[PBEsol at r2SCAN's lattice] alpha-quartz SiO2 (P3221), C on O's site next to S on O's site, charge +1, C1 symmetry: C-S bond distance at the defect site = 1.748 Å